[PBEsol+U] orthorhombic Sc4HfTiO10 [Amm2] (remark: doubtful: it includes the strain energy of another functional's geometry): ΔH_mix relative to Sc2TiO5 (Cmcm) and Sc2HfO5 (Cmcm) = 1.393 meV/atom